{"formula": "H interstitial near the amorphous HfO2/monolayer MoS2 interface", "case": "depth of 0.2 Å in amorphous HfO2 from interface 1, 1 O neighbor(s) in charge state +1, 1 Hf neighbor(s) in charge state -1", "xc": "r²SCAN+rVV10", "remark": "one site in one model; one charge is only metastable; the same calculation in HSE06 missed its lab check", "trap level Et(+1/-1) measured from EV of the MoS2 monolayer [eV]": 2.29}
{"formula": "an S vacancy near the interface of h-BN on monolayer MoS2", "case": "1.5 Å into the monolayer MoS2 from interface 2, at a site bonded to 3 Mo", "xc": "r²SCAN+rVV10", "remark": "one site in one model; one charge is only metastable; not converged with the cell's size; a broken-symmetry spin state; the same calculation in HSE06 missed its lab check", "trap level Et(-1/-2) measured from EV of the MoS2 monolayer [eV]": 2.04}
{"formula": "twofold-coordinated O with a dangling bond (bonded to two Al) near the a-Al2O3/monolayer-MoS2 interface", "case": "1.2 Å into the a-Al2O3 from interface 1", "xc": "HISS", "remark": "one site in one model; a metastable level in HSE06; the defect moves or rebonds away from this site; includes a wider rearrangement of the stack; not converged with the cell's size; its depth differs with its charge; the same calculation in HSE06 missed its lab check", "trap level Et(+1/0) measured from EV of the MoS2 monolayer [eV]": 1.33}
{"formula": "S vacancy with added 2 F near the interface of amorphous SiO2 on monolayer MoS2", "case": "z = 1.5 Å into the MoS2 monolayer, with z = 0 at interface 1", "xc": "HSE06+D3(BJ)", "remark": "one site in one model; a nearby site is lower; a lower state of another sort isn't counted; the defect moves or rebonds away from this site; includes a wider rearrangement of the stack; this method missed its lab check", "trap level Et(0/-1) measured from EV of the MoS2 monolayer [eV]": 0.77}